Calculated properties

At the r2SCAN meta-GGA level, CuPt-ordered AlAs$_{2}$Ga shows a u$_{rms}$,∥c(Ga, 298 K) of 0.092 Å, a r.m.s. amplitude of thermal vibration of Ga transverse to the c-axis at T = 298 K of 0.091 Å, a u$_{rms}$,∥c(Al, 298 K) of 0.090 Å, a r.m.s. amplitude of thermal vibration of Al transverse to the c-axis at T = 298 K of 0.090 Å, a u$_{rms}$,∥c(As, 298 K) of 0.084 Å and a r.m.s. amplitude of thermal vibration of As transverse to the c-axis at T = 298 K of 0.084 Å.

At the r2SCAN meta-GGA level, CaF$_{4}$La$_{2}$S$_{2}$ [I4/mmm] shows a u$_{rms}$,∥c(Ca, 298 K) of 0.087 Å, a r.m.s. amplitude of thermal vibration of Ca transverse to the c-axis at T = 298 K of 0.081 Å, a u$_{rms}$,∥c(La, 298 K) of 0.078 Å, a r.m.s. amplitude of thermal vibration of La transverse to the c-axis at T = 298 K of 0.070 Å, a u$_{rms}$,∥c(S, 298 K) of 0.084 Å and a r.m.s. amplitude of thermal vibration of S transverse to the c-axis at T = 298 K of 0.080 Å.

According to r2SCAN+U, rhodochrosite (MnCO3) [R-3c] has a u$_{rms}$,∥c(Mn, 298 K) of 0.086 Å, a r.m.s. amplitude of thermal vibration of Mn transverse to the c-axis at T = 298 K of 0.081 Å, a u$_{rms}$,∥c(C, 298 K) of 0.083 Å, a r.m.s. amplitude of thermal vibration of C transverse to the c-axis at T = 298 K of 0.075 Å, a u$_{rms}$,∥c(O, 298 K) of 0.107 Å and a r.m.s. amplitude of thermal vibration of O transverse to the c-axis at T = 298 K of 0.085 Å.

At the r2SCAN+U level, Sr2BiNiO6 [I4/m] shows a u$_{rms}$,∥c(O, 298 K) of 0.101 Å and a r.m.s. amplitude of thermal vibration of O transverse to the c-axis at T = 298 K of 0.094 Å.

At the r2SCAN+rVV10 level, ScPSe4 [C2/m] shows a r.m.s. amplitude of vibration of scandium parallel to the a axis at 298 K of 0.104 Å, a root mean square displacement (RMSD) of Sc along the crystallographic b axis at 298 K of 0.111 Å, a u$_{rms}$,∥c(Sc, 298 K) of 0.140 Å, a r.m.s. amplitude of vibration of phosphorus parallel to the a axis at 298 K of 0.093 Å, a root mean square displacement (RMSD) of P along the crystallographic b axis at 298 K of 0.120 Å and a u$_{rms}$,∥c(P, 298 K) of 0.122 Å.

At the r2SCAN meta-GGA level, orthorhombic NiGe [Pnma] shows a r.m.s. amplitude of vibration of nickel parallel to the a axis at 298 K of 0.070 Å, a root mean square displacement (RMSD) of Ni along the crystallographic b axis at 298 K of 0.079 Å, a u$_{rms}$,∥c(Ni, 298 K) of 0.073 Å, a r.m.s. amplitude of vibration of germanium parallel to the a axis at 298 K of 0.072 Å, a root mean square displacement (RMSD) of Ge along the crystallographic b axis at 298 K of 0.070 Å and a u$_{rms}$,∥c(Ge, 298 K) of 0.074 Å.

According to r2SCAN meta-GGA, Co$_{2}$Mn [P$\bar{3}$m1] has a u$_{rms}$,∥c(Mn, 298 K) of 0.058 Å, a r.m.s. amplitude of thermal vibration of Mn transverse to the c-axis at T = 298 K of 0.068 Å, a u$_{rms}$,∥c(Co, 298 K) of 0.069 Å and a r.m.s. amplitude of thermal vibration of Co transverse to the c-axis at T = 298 K of 0.065 Å.

According to r2SCAN+U, CrCuO$_{2}$ [P6$_{3}$/mmc] has a u$_{rms}$,∥c(Cu, 298 K) of 0.058 Å, a r.m.s. amplitude of thermal vibration of Cu transverse to the c-axis at T = 298 K of 0.115 Å, a u$_{rms}$,∥c(Cr, 298 K) of 0.061 Å, a r.m.s. amplitude of thermal vibration of Cr transverse to the c-axis at T = 298 K of 0.058 Å, a u$_{rms}$,∥c(O, 298 K) of 0.062 Å and a r.m.s. amplitude of thermal vibration of O transverse to the c-axis at T = 298 K of 0.071 Å.

According to r2SCAN meta-GGA, B$_{36}$CCa$_{3}$Si$_{9}$ [R3m] has a u$_{rms}$,∥c(Ca, 298 K) of 0.074 Å, a r.m.s. amplitude of thermal vibration of Ca transverse to the c-axis at T = 298 K of 0.074 Å, a u$_{rms}$,∥c(Si, 298 K) of 0.058 Å, a r.m.s. amplitude of thermal vibration of Si transverse to the c-axis at T = 298 K of 0.057 Å, a u$_{rms}$,∥c(B, 298 K) of 0.059 Å and a r.m.s. amplitude of thermal vibration of B transverse to the c-axis at T = 298 K of 0.058 Å.

At the r2SCAN meta-GGA level, Ca2Nb2O7 [P-1] shows a r.m.s. amplitude of vibration of calcium parallel to the a axis at 298 K of 0.093 Å, a root mean square displacement (RMSD) of Ca along the crystallographic b axis at 298 K of 0.095 Å, a u$_{rms}$,∥c(Ca, 298 K) of 0.091 Å, a r.m.s. amplitude of vibration of niobium parallel to the a axis at 298 K of 0.076 Å, a root mean square displacement (RMSD) of Nb along the crystallographic b axis at 298 K of 0.078 Å and a u$_{rms}$,∥c(Nb, 298 K) of 0.077 Å.

At the r2SCAN+rVV10 level, K2LiInAs2 [Cmce] shows a r.m.s. amplitude of vibration of indium parallel to the a axis at 298 K of 0.098 Å, a root mean square displacement (RMSD) of In along the crystallographic b axis at 298 K of 0.110 Å, a u$_{rms}$,∥c(In, 298 K) of 0.102 Å, a r.m.s. amplitude of vibration of arsenic parallel to the a axis at 298 K of 0.104 Å, a root mean square displacement (RMSD) of As along the crystallographic b axis at 298 K of 0.112 Å and a u$_{rms}$,∥c(As, 298 K) of 0.105 Å.

At the r2SCAN meta-GGA level, Ca$_{5}$Si$_{3}$ [I4/mcm] shows a u$_{rms}$,∥c(Ca, 298 K) of 0.122 Å, a r.m.s. amplitude of thermal vibration of Ca transverse to the c-axis at T = 298 K of 0.104 Å, a u$_{rms}$,∥c(Si, 298 K) of 0.109 Å and a r.m.s. amplitude of thermal vibration of Si transverse to the c-axis at T = 298 K of 0.094 Å.

According to r2SCAN+U, mullite-type Bi$_{2}$Fe$_{4}$O$_{9}$ has a r.m.s. amplitude of vibration of bismuth parallel to the a axis at 298 K of 0.082 Å, a root mean square displacement (RMSD) of Bi along the crystallographic b axis at 298 K of 0.078 Å, a u$_{rms}$,∥c(Bi, 298 K) of 0.093 Å, a r.m.s. amplitude of vibration of iron parallel to the a axis at 298 K of 0.080 Å, a root mean square displacement (RMSD) of Fe along the crystallographic b axis at 298 K of 0.075 Å and a u$_{rms}$,∥c(Fe, 298 K) of 0.072 Å.

At the r2SCAN+U level, AsClCo$_{2}$O$_{4}$ [P2$_{1}$/m] shows a r.m.s. amplitude of vibration of cobalt parallel to the a axis at 298 K of 0.084 Å, a root mean square displacement (RMSD) of Co along the crystallographic b axis at 298 K of 0.078 Å, a u$_{rms}$,∥c(Co, 298 K) of 0.095 Å, a r.m.s. amplitude of vibration of arsenic parallel to the a axis at 298 K of 0.074 Å, a root mean square displacement (RMSD) of As along the crystallographic b axis at 298 K of 0.069 Å and a u$_{rms}$,∥c(As, 298 K) of 0.072 Å.

According to r2SCAN+rVV10, Se$_{3}$V [P2$_{1}$/m] has a r.m.s. amplitude of vibration of vanadium parallel to the a axis at 298 K of 0.097 Å, a root mean square displacement (RMSD) of V along the crystallographic b axis at 298 K of 0.092 Å, a u$_{rms}$,∥c(V, 298 K) of 0.101 Å, a r.m.s. amplitude of vibration of selenium parallel to the a axis at 298 K of 0.116 Å, a root mean square displacement (RMSD) of Se along the crystallographic b axis at 298 K of 0.102 Å and a u$_{rms}$,∥c(Se, 298 K) of 0.116 Å.

At the r2SCAN+U level, CoGeO$_{4}$Zn [P4$_{1}$22] shows a u$_{rms}$,∥c(Zn, 298 K) of 0.074 Å, a r.m.s. amplitude of thermal vibration of Zn transverse to the c-axis at T = 298 K of 0.070 Å, a u$_{rms}$,∥c(Co, 298 K) of 0.070 Å, a r.m.s. amplitude of thermal vibration of Co transverse to the c-axis at T = 298 K of 0.066 Å, a u$_{rms}$,∥c(Ge, 298 K) of 0.058 Å and a r.m.s. amplitude of thermal vibration of Ge transverse to the c-axis at T = 298 K of 0.057 Å.